{"formula": "BaSr3F4I4", "case": "two-dimensional crystal", "xc": "PBE+D3(BJ)", "remark": "doubtful: it includes the strain energy of another functional's geometry", "ΔE_mix vs. isostructural 2D SrFI and 2D BaFI [meV per atom]": 9.503}
{"formula": "Ba3SrF4I4", "case": "two-dimensional crystal", "xc": "PBE+D3(BJ)", "remark": "doubtful: it includes the strain energy of another functional's geometry", "ΔE_mix vs. isostructural 2D SrFI and 2D BaFI [meV per atom]": 7.862}